Calculated properties

Task: estimate the rVV10 result for HfNbSe2Te2 (P-3m1).
Answer: volume 27 Å^3/atom

Task: estimate the r2SCAN+D4 result for ordered Cs0.5Rb0.5InO2 (I-4).
Answer: hole effective mass mh* harmonically averaged over directions 2.168 m₀ and maximum zone-centre vibrational frequency of the computational cell 677.3 1/cm